We ran optB88-vdW//rev-vdW-DF2 on the reaction SiH3Cl* → SiH2Cl* + H* on Ni/Si-terminated NiSi(111) precovered with 1.7 CH2CHCH2 per nm² (1.16 nm² cell) (remark: not checked against measurements) and found that its ΔE_r (each adsorbed species calculated separately) is -1.24 eV.
We ran HSE06-D3(BJ)//r²SCAN+rVV10 with a ωB97M-V cluster correction on the etch step (*Si)(*SiH)2SiH + F2(g) → (*Si)(*SiH)SiHF + *SiHF (F2 breaking the Si-Si chain bond) on H-terminated Si(110) (one H per surface Si atom) (1.25 nm² surface cell) (remark: not checked against measurements; the molecule's second half may instead land elsewhere or escape) and found that its energy of reaction (infinitely separated reactants to product) is -7.03 eV.
When the reaction Hf(NH2)F4* → Hf(NH)F4* + H* on Hf/N-terminated HfN(100) is calculated with optB88-vdW//rev-vdW-DF2 (remark: this method puts whole depositions too far uphill), the ΔE_r (each adsorbed species calculated separately) is -0.45 eV.
We ran RPBE//rev-vdW-DF2 on AlI2(ads) → AlI(ads) + I(ads) on Al-terminated NiAl(100) (remark: this method puts whole depositions too far uphill; an adsorbate has partly split) and found that its ΔE_r (each adsorbed species calculated separately) is -0.90 eV.